Simulation summary

PET-MAD-S 1.6 (machine-learned potential) run on MoSiN2 in P3m1 finished: volume per atom = 10.4 Å^3/atom
r²SCAN run on ZrTaHf2 in Fm-3m finished: volume per atom = 21.0 Å^3/atom
GAM run on IrAl7 in Pmmm finished: volume per atom = 14.8 Å^3/atom
LDA run on Mg2Cu3Ge in R-3m finished: volume per atom = 14.0 Å^3/atom
PET-OMat-S (machine-learned potential) run on YGdAl4 in F-43m finished: volume per atom = 20.5 Å^3/atom
r²SCAN run on Ti2SbP in P63/mmc finished: volume per atom = 18.0 Å^3/atom
optB88-vdW run on Si2GeSn in Fmm2, under uniaxial strain of +0.5% in the [001] direction finished: volume per atom = 26.3 Å^3/atom
r2SCAN+SOC run on TiCu2Sb in P4/mmm finished: volume per atom = 15.3 Å^3/atom